First-principles data

Compound; Case; Functional; Remark; Oxygen K-edge photoabsorption cross section at peak 1 of 2 [Mb]; O K-edge XAS peak cross-section (peak 2 of 2) [Mb]
amorphous In-Ga-Zn oxide (In:Ga:Zn = 5:1:6); O atom (neighbours Zn at 2.00 Å (which has 4 O), Zn at 2.19 Å (5 O), In at 2.19 Å (6 O), In at 2.21 Å (6 O)), defect-free, quenched sample 3, 1 eV broadening, energy scale calibrated to ZnO's measured peak; LAK with a full core hole on r²SCAN geometries; "not checked against measurements; a learned potential made the glass"; 0.83; 1.13